Computed values

1. vapor-phase ligand metathesis of NiCl₂ with AlH(CH₃)₂ giving NiHCl and Al(CH₃)₂Cl: r2SCAN-D4//ωB97X-D3(BJ) (remark: not checked against measurements) enthalpy change of the reaction at 298 K -17.3 kJ/mol
2. vapor-phase ligand metathesis of SnHCl with BH₃ giving SnH₂ and BH₂Cl: PW6B95-D3(BJ)//ωB97X-D3(BJ) (remark: not checked against measurements) enthalpy change of the reaction at 298 K 37.8 kJ/mol
3. the gas-phase protolysis B(CH3)3 + HI → BI(CH3)2 + CH4: ωB97M-V//ωB97X-D3(BJ) enthalpy change of the reaction at 298 K -67.6 kJ/mol, reaction free energy ΔG at 100 °C and 1 bar -68.2 kJ/mol, reaction free energy ΔG at 200 °C and 1 bar -68.7 kJ/mol, reaction free energy ΔG at 300 °C and 1 bar -69.2 kJ/mol, reaction free energy ΔG at 400 °C and 1 bar -69.6 kJ/mol
4. the gas-phase ligand exchange HfCl4 + BBr3 → HfBrCl3 + BBr2Cl: ωB97M-V//ωB97X-D3(BJ) (remark: not checked against measurements) enthalpy change of the reaction at 298 K -9.6 kJ/mol, reaction free energy ΔG at 100 °C and 1 bar -16.3 kJ/mol, reaction free energy ΔG at 200 °C and 1 bar -18.0 kJ/mol, reaction free energy ΔG at 300 °C and 1 bar -19.6 kJ/mol, reaction free energy ΔG at 400 °C and 1 bar -21.1 kJ/mol